Simulation summary

According to r2SCAN+U, Sr3Fe2Ge3O12 [#230] has a field gradient Vzz (Ge) of -3.04 ×10²¹ V/m², a field gradient's asymmetry (Ge) of 0.01, a quadrupole coupling size (Ge) of 14.4 MHz, a highest NQR line (Ge) of 2.40 MHz, a field gradient Vzz (O) of 10.6 ×10²¹ V/m² and a field gradient's asymmetry (O) of 0.32.
According to r2SCAN+U, SrZnMn(PO4)2 [#2] has a field gradient Vzz (Sr) of -8.24 ×10²¹ V/m², a field gradient's asymmetry (Sr) of 0.53, a quadrupole coupling size (Sr) of 60.8 MHz, a highest NQR line (Sr) of 9.89 MHz, a field gradient Vzz (Zn) of -5.24 ×10²¹ V/m² and a field gradient's asymmetry (Zn) of 0.11.
At the r²SCAN level, Mn2Al9 [P21/c] shows a field gradient Vzz (Mn) of 2.37 ×10²¹ V/m², a field gradient's asymmetry (Mn) of 0.66, a quadrupole coupling size (Mn) of 19.0 MHz and a highest NQR line (Mn) of 5.31 MHz.
According to r²SCAN, Cs2CuAsO4 [#11] has a field gradient Vzz (Cu) of -9.61 ×10²¹ V/m², a field gradient's asymmetry (Cu) of 0.41, a quadrupole coupling size (Cu) of 51.1 MHz, a highest NQR line (Cu) of 26.3 MHz, a field gradient Vzz (As) of -6.53 ×10²¹ V/m² and a field gradient's asymmetry (As) of 0.84.